First-principles data

Experiment gives Al2Se3 (Cc) a density of 3.91 g/cm³ (monoclinic). Experiment gives Al2Se3 (phase not stated) a cohesive energy of 3.93 eV per atom (heats of formation). Calculations on Al2Se3 [Cc, no. 9] with DFT (r2SCAN) yield a density of 3.84 g/cm³, an energy above competing phases of -43 meV/atom and a cohesive energy of 3.97 eV/atom.
Experiment gives KAgSe (PbFCl type, P4/nmm) a density of 4.84 g/cm³ (X-ray density, X-ray diffraction). With r2SCAN+rVV10, we obtain for KAgSe [Cmcm, no. 63] (no spin) a density of 4.44 g/cm³ and a cohesive energy of 3.03 eV/atom.
Experimentally, Y2S3 (P21/m) has a cohesive energy of 5.91 eV per atom (heats of formation). Experimentally, Y2S3 (monoclinic, P21/m) has a density of 3.87 g/cm³ (theoretical density). Calculations on Y2S3 [R-3m, no. 166] with r2SCAN+rVV10 yield a density of 3.59 g/cm³, an energy above competing phases of 113 meV/atom and a cohesive energy of 5.90 eV/atom.
Calculations on Ba9Sc2Si6O24 [R-3] with DFT (r2SCAN) yield a density of 5.03 g/cm³, an energy above competing phases of -4 meV/atom and a cohesive energy of 6.32 eV/atom.
In experiments on WO2 (P21/c), the density is 11 g/cm³. With r2SCAN+U, we obtain for monoclinic WO2 [P21/c, no. 14] a density of 10.46 g/cm³.
With r2SCAN+rVV10, we obtain for NaBiO2 [C2/c, no. 15] a density of 7.25 g/cm³, an energy above competing phases of -34 meV/atom and a cohesive energy of 3.87 eV/atom.
With r2SCAN+rVV10, we obtain for Sc4C2S [Cmcm, no. 63] a density of 3.63 g/cm³, an energy above competing phases of 45 meV/atom, a cohesive energy of 6.17 eV/atom and a states at Fermi level of 0.35 per eV per atom.
With DFT (r2SCAN), we obtain for Nb7Te6 [P-1] a density of 7.59 g/cm³, an energy above competing phases of 1 meV/atom, a cohesive energy of 4.99 eV/atom and a states at Fermi level of 0.44 per eV per atom.
Calculations on cubic antiperovskite Ca3SnO with r2SCAN+rVV10 yield a density of 3.83 g/cm³ and a cohesive energy of 4.44 eV/atom.
Calculations on A15 Ti3Ir [Pm-3n, no. 223] with r2SCAN+rVV10 yield a density of 8.98 g/cm³, an energy above competing phases of -26 meV/atom, a cohesive energy of 6.19 eV/atom and a states at Fermi level of 0.94 per eV per atom.
Calculations on Ra2WO5 [Pnma, no. 62] with r2SCAN+rVV10 yield a density of 9.27 g/cm³, an energy above competing phases of -32 meV/atom and a cohesive energy of 6.18 eV/atom.
In experiments on SiC (F-43m), the density is 3.2 g/cm³ (β, powder) and the cohesive energy is 6.15 eV per atom (zincblende). Calculations on 3C-SiC with DFT (r2SCAN) yield a density of 3.22 g/cm³, an energy above competing phases of -294 meV/atom and a cohesive energy of 6.44 eV/atom.
With r2SCAN+rVV10, we obtain for SrBiO2Cl [Cmcm, no. 63] a density of 6.17 g/cm³, an energy above competing phases of -55 meV/atom and a cohesive energy of 4.57 eV/atom.
Calculations on ScCo2Ga3 [P6/mmm, no. 191] with DFT (PBEsol) yield a density of 7.22 g/cm³, an energy above competing phases of 43 meV/atom and a states at Fermi level of 0.94 per eV per atom.
Calculations on Cd3BeSe4 [I-42m] with DFT (r2SCAN) yield a density of 5.43 g/cm³, an energy above competing phases of 24 meV/atom and a cohesive energy of 2.93 eV/atom.
With DFT (r2SCAN), we obtain for Hf16H [P3m1, no. 156] (no spin) a density of 13.13 g/cm³, a cohesive energy of 6.15 eV/atom and a states at Fermi level of 0.681 per eV per atom.
With DFT (r2SCAN), we obtain for ThPSe [P4/nmm, no. 129] a density of 8.07 g/cm³, an energy above competing phases of 53 meV/atom, a cohesive energy of 5.59 eV/atom and a states at Fermi level of 0.20 per eV per atom.
With r2SCANh, we obtain for Nb3SiN [Cmcm, no. 63] a density of 7.62 g/cm³ and an energy above competing phases of 37 meV/atom.
Calculations on Y2PdAg [Fm-3m] with DFT (r2SCAN) yield a density of 7.22 g/cm³, an energy above competing phases of 31 meV/atom, a cohesive energy of 4.40 eV/atom and a states at Fermi level of 0.70 per eV per atom.
With DFT (r2SCAN), we obtain for LaMgGa3 [I-4m2, no. 119] a density of 5.84 g/cm³, an energy above competing phases of 5 meV/atom, a cohesive energy of 3.40 eV/atom and a states at Fermi level of 0.46 per eV per atom.
Calculations on Mn2Fe7 [P-3m1, no. 164] with DFT (r2SCAN) yield a density of 7.41 g/cm³ and a states at Fermi level of 0.778 per eV per atom.
Calculations on W2Si [Fddd] with DFT (r2SCAN) yield a density of 15.23 g/cm³, an energy above competing phases of 1 meV/atom, a cohesive energy of 7.03 eV/atom and a states at Fermi level of 0.39 per eV per atom.
Calculations on HgCd3S4 [P-43m] with r2SCAN+rVV10 yield a density of 5.50 g/cm³, an energy above competing phases of 15 meV/atom and a cohesive energy of 2.75 eV/atom.
Calculations on Si64C [Cmm2, no. 35] with DFT (r2SCAN) yield a density of 2.31 g/cm³ and a cohesive energy of 4.66 eV/atom.
Calculations on TiTa2Mo [F-43m, no. 216] with DFT (r2SCAN) yield a density of 12.38 g/cm³, an energy above competing phases of 128 meV/atom, a cohesive energy of 6.55 eV/atom and a states at Fermi level of 1.48 per eV per atom.
Calculations on Ba8HfTi7O24 [I4mm, no. 107] with r2SCAN+rVV10 yield a density of 6.39 g/cm³, an energy above competing phases of 5 meV/atom and a cohesive energy of 6.70 eV/atom.
With DFT (r2SCAN), we obtain for AcMg6Zn4 [P-6m2, no. 187] a density of 4.55 g/cm³, an energy above competing phases of -5 meV/atom, a cohesive energy of 1.97 eV/atom and a states at Fermi level of 0.27 per eV per atom.
As measured, Ru2P (Pnma) has a density of 9.855 g/cm³ (x-ray). With DFT (r2SCAN), we obtain for Ru2P [Pnma, no. 62] a density of 9.82 g/cm³, a cohesive energy of 5.77 eV/atom and a states at Fermi level of 0.473 per eV per atom.
With r2SCAN+U, we obtain for ZnNiGe2O6 [C2/c, no. 15] a density of 5.54 g/cm³ and an energy above competing phases of 46 meV/atom.
With r2SCAN+rVV10, we obtain for Ag4TeSe5 [P-1, no. 2] a density of 6.98 g/cm³, an energy above competing phases of 56 meV/atom and a cohesive energy of 2.89 eV/atom.
Calculations on AgCd2InS4 [Cm] with DFT (r2SCAN) yield a density of 4.77 g/cm³, an energy above competing phases of 24 meV/atom and a cohesive energy of 3.07 eV/atom.
As measured, BN (P63/mmc) has a density of 2.27 g/cm³ (hexagonal, ceramic, sintered) and a cohesive energy of 6.6 eV per atom (hexagonal). Calculations on h-BN [P63/mmc, no. 194] with r2SCAN+rVV10 yield a density of 2.33 g/cm³, an energy above competing phases of -1229 meV/atom and a cohesive energy of 6.96 eV/atom.